DFT results

Q: What does MACE-MPA-0 (machine-learned potential) give for LaCu2Ga [R-3m] (remark: without LO-TO splitting)?
A: The maximum zone-center phonon frequency (no LO-TO splitting) is 194 cm⁻¹.

Q: What does SCAN give for ZrPtGe [P63mc, hexagonal] (remark: doubtful: it includes the strain energy of another functional's geometry)?
A: The enthalpy of formation is -1.24 eV atom⁻¹.

Task: estimate the TM result for SnCSi [Imm2, orthorhombic] (-1.2% equibiaxial strain in (001)).
Answer: mean density of states in a window of roughly ±0.2 eV centred on EF 0.200 states/eV per atom

Task: estimate the PET-OMat-S (machine-learned potential) result for NaCdP [P-6m2].
Answer: shear modulus (VRH average) 10.19 GPa, aggregate Young's modulus Y (VRH) 27.67 GPa, single-crystal elastic constant C11 97.59 GPa, single-crystal elastic constant C12 65.64 GPa, single-crystal elastic constant C13 -5.40 GPa and single-crystal elastic constant C33 43.34 GPa

Q: What does LDA (VWN) give for Ti2NbCN2 [Imm2, orthorhombic]?
A: The mean density of states in a window of roughly ±0.2 eV centred on EF is 0.375 states/eV per atom.

Q: What does DFT (LDA) give for KBaHgSb [F-43m, cubic]?
A: The volume is 32.5 Å³/atom.

Task: estimate the DFT (r2SCAN) result for K2NaRhI4Br2 [C2/m].
Answer: me* 0.93 mₑ

Q: What does DFT (r2SCAN) give for LaNi5Al2 [I4/mmm] (remark: without LO-TO splitting)?
A: The maximum zone-center phonon frequency (no LO-TO splitting) is 389 cm⁻¹.

Task: estimate the DFT (LDA) result for CaCo2As2 [P-3m1, trigonal].
Answer: volume 16.6 Å³/atom

Task: estimate the hybrid DFT (HSE06) result for BaOs2O6 [P-31m, trigonal].
Answer: lowest Γ-point phonon frequency excluding acoustic modes (imaginary reported as negative) -137.5 cm⁻¹

Task: estimate the DFT (r2SCAN) result for strontium gallate [Fd-3m, cubic].
Answer: D_calc 5.501 g cm⁻³, average nearest-neighbor distance 2.076 Å, unit-cell edge length a 8.891 Å and mean bond length between the Ga site and its 6 nearest neighbours 2.045 Å

Task: estimate the DFT (r2SCAN) result for ZrTi2CuIn2 [I4/mmm, tetragonal].
Answer: lowest Γ-point phonon frequency excluding acoustic modes (imaginary reported as negative) 57.38 cm⁻¹